## Mo_4/θ-TaN(0001)-Ta (clean surface, Ta-terminated), most stable 3D or vertical isomer
DFT-PBEsol results
minimum intra-cluster Mo-Mo bond length: 2.30 Å
shortest distance to a surface Ta atom: 2.67 Å
net Bader charge of the cluster: -0.64 e
net spin magnetisation of the cluster by Hirshfeld partitioning: 0.0 μB
cluster–support adhesion energy, E_adh (gas-phase cluster fixed in the adsorbed geometry as reference, positive for binding): 14.83 eV